Simulation summary

Crystal & Symmetry & Case & Theory & Remark & Result \\
\hline
LaIn$_3$ & Pm-3m & - & r2SCAN+rVV10 & doubtful & average Fermi velocity 6.101 10⁵ m/s \\
CuPd & Pm-3m & on the lattice of BePd & PBEsol & - & average Fermi velocity 3.984 10⁵ m/s; polarization-averaged intraband plasma energy 6.969 eV; mean ρ$_0$ × λ over crystal directions 7.080 10⁻¹⁶ Ω m² \\
NbCu & P6$_3$/mmc & - & r2SCAN & - & average Fermi velocity 3.011 10⁵ m/s \\
Ag & Im-3m & - & PBE & - & average Fermi velocity 13.96 10⁵ m/s; structural energy difference ΔE relative to the fcc phase 23.21 meV atom⁻¹ \\